First-principles data

When a Zn atom (bonded to 4 O; 2.81 Å from the defect) at an O vacancy holding one H (charge +1; as H on metal; the missing O was bonded to 1 Ga and 2 Zn; nearest metals Ga at 1.9 Å, Zn at 2.0 Å, Zn at 2.6 Å, Zn at 2.8 Å and Zn at 2.9 Å) in non-crystalline Ga-Zn oxide of metal composition Ga:Zn = 1:5 is calculated with r2SCAN (remark: such values missed their lab check; a learned potential made the glass; includes a lasting rearrangement of the glass), the C_Q(⁶⁷Zn) is 13.5 MHz and the quadrupole asymmetry parameter η is 0.72.

When a Zn atom (bonded to 4 O at 1.94 to 2.01 Å) in InGaZnO4 in a low-density amorphous state at 4.75 g/cm³ (defect-free, melt-quenched sample 5) is calculated with LAK on r2SCAN geometries (remark: such values missed their lab check; a learned potential made the glass), the C_Q(⁶⁷Zn) is -14.4 MHz.

We ran LAK on r2SCAN geometries on a Zn atom (bonded to 4 O; 2.25 Å from the defect) at an O vacancy (charge +2; the missing O was bonded to 1 In and 3 Zn; nearest metals In at 2.1 Å, Zn at 2.3 Å, Zn at 2.7 Å, Zn at 3.1 Å and Zn at 3.2 Å) in non-crystalline In-Zn oxide of metal composition In:Zn = 1:3 (remark: such values missed their lab check; a learned potential made the glass) and found that its C_Q(⁶⁷Zn) is 42.7 MHz.

When a Zn atom (bonded to 4 O; 3.46 Å from the defect) at an O vacancy holding one H (charge +1; as H on metal; the missing O was bonded to 3 In and 1 Zn; nearest metals Zn at 2.0 Å, In at 2.2 Å, In at 2.2 Å, In at 2.7 Å and Zn at 3.3 Å) in non-crystalline In-Zn oxide of metal composition In:Zn = 1:1 is calculated with LAK on r2SCAN geometries (remark: such values missed their lab check; a learned potential made the glass), the C_Q(⁶⁷Zn) is 11.1 MHz.

When a Zn atom (neighbours O at 1.89, 1.96 and 1.97 Å; H at 1.74 Å; nearest metal Zn at 2.96 Å; 1.74 Å from the defect) at an O vacancy holding one H (charge +1; as H on metal; the missing O was bonded to 2 In and 2 Zn; nearest metals In at 1.9 Å, Zn at 1.9 Å, In at 2.4 Å, Zn at 2.4 Å and Zn at 3.7 Å) in amorphous 2:1:3 indium-gallium-zinc oxide is calculated with r2SCAN (remark: such values missed their lab check; a learned potential made the glass), the C_Q(⁶⁷Zn) is 24.6 MHz and the quadrupole asymmetry parameter η is 0.72.

We ran HSE06 on r2SCAN geometries on a Zn atom (bonded to 4 O; 3.49 Å from the defect) at an O vacancy (charge 0; the missing O was bonded to 2 Ga and 1 Zn; nearest metals Zn at 1.5 Å, Ga at 1.6 Å, Ga at 2.3 Å, Ga at 2.5 Å and Ga at 3.4 Å) in amorphous In-Ga-Zn oxide (In:Ga:Zn = 2:1:1) (remark: such values missed their lab check; a learned potential made the glass; the sign means little, as η is near 1) and found that its C_Q(⁶⁷Zn) is 6.0 MHz.

When a Zn atom (bonded to 4 O and 1 H; to 4 O without the defect; 2.06 Å from the defect) at interstitial H (charge -1; as H on metal; nearest metals Ga at 1.6 Å, Zn at 2.1 Å, Ga at 2.6 Å, Zn at 2.7 Å and Ga at 3.1 Å) in amorphous 1:1:2 indium-gallium-zinc oxide is calculated with r2SCAN (remark: such values missed their lab check; a learned potential made the glass; usually not the lowest form at this charge), the C_Q(⁶⁷Zn) is 16.2 MHz and the quadrupole asymmetry parameter η is 0.67.

We ran HSE06 on r2SCAN geometries on a Zn atom (bonded to 4 O; 2.39 Å from the defect) at interstitial H (charge -1; as a hydroxyl; nearest metals Ga at 2.3 Å, Zn at 2.4 Å, Ga at 2.5 Å, Ga at 2.6 Å and Ga at 2.7 Å) in non-crystalline Ga-Zn oxide of metal composition Ga:Zn = 5:1 (remark: such values missed their lab check; a learned potential made the glass; metals trap two of the electrons, and in HSE06 such forms are almost never as stable as charge +1; includes a lasting rearrangement of the glass) and found that its C_Q(⁶⁷Zn) is 22.2 MHz.

We ran r2SCAN on a Zn atom (bonded to 4 O; 3.88 Å from the defect) at an O vacancy (charge 0; the missing O was bonded to 4 Zn; nearest metals Zn at 1.4 Å, Zn at 1.7 Å, Zn at 2.1 Å, Zn at 2.5 Å and Zn at 3.6 Å) in amorphous In-Zn oxide (In:Zn = 1:5) (remark: such values missed their lab check; a learned potential made the glass; the sign means little, as η is near 1) and found that its C_Q(⁶⁷Zn) is -8.3 MHz and its quadrupole asymmetry parameter η is 0.92.

We ran r2SCAN with semicore states on a Zn atom (bonded to 4 O at 1.96 to 2.03 Å) in amorphous In-Ga-Zn oxide (In:Ga:Zn = 1:3:6) (defect-free, quenched sample 3) (remark: such values missed their lab check; a learned potential made the glass) and found that its C_Q(⁶⁷Zn) is 20.2 MHz.

When a Zn atom (bonded to 4 O at 1.99 to 2.07 Å) in amorphous 1:4:1 indium-gallium-zinc oxide (defect-free, melt-quenched sample 1) is calculated with LAK on r2SCAN geometries (remark: such values missed their lab check; a learned potential made the glass), the C_Q(⁶⁷Zn) is -20.2 MHz.

We ran HSE06 on r2SCAN geometries on a Zn atom (bonded to 5 O at 1.94 to 2.35 Å) in amorphous 5:1:6 indium-gallium-zinc oxide (defect-free, melt-quenched sample 1) (remark: such values missed their lab check; a learned potential made the glass) and found that its C_Q(⁶⁷Zn) is -26.1 MHz.

We ran HSE06 on r2SCAN geometries on a Zn atom (with a share of the trapped electrons; neighbours O at 1.96 and 2.01 Å; nearest metal Zn at 2.45 Å; 1.54 Å from the defect) at an O vacancy holding one H (charge -1; as H on metal; the missing O was bonded to 1 Ga and 3 Zn; nearest metals Zn at 1.5 Å, Zn at 1.6 Å, Zn at 1.8 Å, Zn at 2.0 Å and Zn at 3.3 Å) in non-crystalline Ga-Zn oxide of metal composition Ga:Zn = 1:2 (remark: such values missed their lab check; a learned potential made the glass; metals trap two of the electrons, and in HSE06 such forms are almost never as stable as charge +1) and found that its C_Q(⁶⁷Zn) is 44.8 MHz and its quadrupole asymmetry parameter η is 0.30.

We ran r2SCAN with semicore states on a Zn atom (bonded to 4 O at 1.96 to 2.00 Å) (the 3rd highest in coupling of 3 such) in non-crystalline In-Zn oxide of metal composition In:Zn = 1:2 (defect-free, melt-quenched sample 1) (remark: such values missed their lab check; a learned potential made the glass) and found that its C_Q(⁶⁷Zn) is 7.8 MHz.

We ran LAK on r2SCAN geometries on a Zn atom (bonded to 4 O at 1.92 to 2.12 Å) in amorphous 3:1:2 indium-gallium-zinc oxide (defect-free, melt-quenched sample 7) (remark: such values missed their lab check; a learned potential made the glass) and found that its C_Q(⁶⁷Zn) is -28.2 MHz.

When a Zn atom (bonded to 4 O; 3.60 Å from the defect) at interstitial H (charge +1; as a hydroxyl; nearest metals In at 2.5 Å, Zn at 2.7 Å, In at 2.8 Å, Ga at 2.9 Å and In at 3.1 Å) in amorphous In-Ga-Zn oxide (In:Ga:Zn = 2:1:2) is calculated with HSE06 on r2SCAN geometries (remark: such values missed their lab check; a learned potential made the glass), the C_Q(⁶⁷Zn) is 16.9 MHz.